Calculated properties

Crystal & Symmetry & System & Method & Result \\
\hline
C2H6S2 & P212121 & - & LC-ωPBE & calculated direct band gap 10.98 eV \\
V5CrFe4 & P4/mmm, #123 & - & rVV10 & E_f -0.15 eV per atom \\
Cs2InCl5 & P4/mmm, #123 & - & DFT-PBEsol & volume per atom 34.6 Å3/atom \\
ordered Si0.5Sn0.5 & P-3m1, #164 & - & DFT-r2SCAN & volume per atom 27.1 Å3/atom \\
Os4Au5 & I4/mmm, #139 & - & DFT-PBEsol & E_f 0.48 eV per atom \\
AgCo3Al4 & P4/mmm & - & DFT-PBEsol & lowest ω_opt(Γ) (< 0 if imaginary) 70.70 cm⁻¹ \\
HfSn2TiS8 & C2/m, #12 & - & rMS-RPBEl & volume per atom 23.6 Å3/atom \\
SnBiS & C2/m & at 6 GPa & r2SCAN+rVV10 & calculated band gap Eg 0.00 eV \\
Au2Cu7Sn3 & P3m1 & - & SevenNet-0 (machine-learned potential) & E_f 0.02 eV per atom \\
Ba3SrSn2O6 & P-3m1, #164 & - & r2SCAN+rVV10 & volume per atom 19.7 Å3/atom \\
Co3GeSi & Cmcm, #63 & -1.6% equibiaxial strain in (001) & DFT-PBEsol & volume per atom 11.5 Å3/atom \\
W3Pb & Pm-3n, #223 & +1.5% equibiaxial strain in (111) & DFT (LDA) & volume per atom 16.8 Å3/atom \\